Computed values

At the GLLB-SC level, BeHgZnTe3 (#44) shows a conduction-band effective mass of 0.10 m0.
At the rMGGAC level, Be4Te3O (#215) shows a conduction-band effective mass of 0.41 m0.
At the PBEsol+D3(BJ) level, Sr2La2Ag2SeS5 (#8) shows a conduction-band effective mass of 0.44 m0.
At the DFT-LDA level, TiSe2I2 (#12) (remark: doubtful) shows a conduction-band effective mass of 1.00 m0.
At the r2SCAN meta-GGA level, BeZn2CdS4 (#111) shows a conduction-band effective mass of 0.23 m0.
At the optB88-vdW level, BaSrTa4O12 (#10) shows a conduction-band effective mass of 0.97 m0.
At the DFT (PBEsol) level, Ba2MgTe2Cl2 (#139) shows a conduction-band effective mass of 0.43 m0.
According to rVV10, CN2OS2 (#19) has a conduction-band effective mass of 2.34 m0.
At the DFT-LDA level, YInSe2 (#160) shows a conduction-band effective mass of 0.42 m0.
According to HSE06 hybrid DFT, ScPO4 (#14) (remark: doubtful) has a conduction-band effective mass of 0.83 m0.
At the DFT (PBEsol) level, LiFeCl4 (#82) shows a conduction-band effective mass of 4.93 m0.
According to BEEF-vdW, HfSn2S5Se (P3m1) (remark: doubtful: it relaxed to a cell whose proportions differ from the given one's by over 8%) has a conduction-band effective mass of 0.56 m0.
At the DFT (PBEsol) level, Zn2SnSiO6 (#146) shows a conduction-band effective mass of 0.25 m0.
According to DFT (PBEsol), HgZn3TeSe3 (#6) has a conduction-band effective mass of 0.05 m0.
According to mBJ, Ra3SrTe4 (#65) (remark: doubtful) has a conduction-band effective mass of 0.45 m0.
At the rVV10 level, Pb3S2Se (#71) (remark: doubtful) shows a conduction-band effective mass of 0.14 m0.